DFT results

| compound | space group | system | functional | remark | DOS within ~0.2 eV of E_F [states/eV per atom] |
|---|---|---|---|---|---|
| VPt3Zn2 | - | slab cut parallel to the (110) plane, thickness ≈ 8 Å, indexed as {110} in the underlying tetragonal cell, Pd substituted for the outermost Pt | r²SCAN | - | 0.506 |
| Hf3Ti3GeSi2 | P-62m | (10-10) surface, 12.1 Å film | HSE | - | 0.540 |
| Ni2AgAl3 | P3m1 | (11-20) surface, 5.6 Å film | GAM | doubtful | 0.709 |
| Ta2W | P-3m1 | (11-20) surface, 9.1 Å film | optB88-vdW | - | 0.992 |